Computed values

With PBEsol ΔSCF on r2SCAN+rVV10 geometries, we obtain for a surface Zr atom (bonded to 6 O, and to O of the adsorbate; 1.8 Å below the adsorbate-free surface's top heavy atom) beside reacted H2O2 (split into HO2 (on Zr) and H (on O)) on hydroxylated monoclinic ZrO2(-111), with 4.5 bridging OH per nm² (coverage 0.75 per nm²) (remark: its lab check passed, but had no case like this; other products may be lower; less sure for a transition metal in a compound) a binding energy offset of the zirconium 3d5/2 photoemission peak from the substrate's own peak of -0.01 eV.